Calculated properties

Formula, Space group, Theory, Remark, ΔE_mix vs. P3m1 PtSeTe and P3m1 PtSeS [meV/atom]
Pt4Se4TeS3, P3m1, vdW-DF2, doubtful: it includes the strain energy of another functional's geometry, -3.533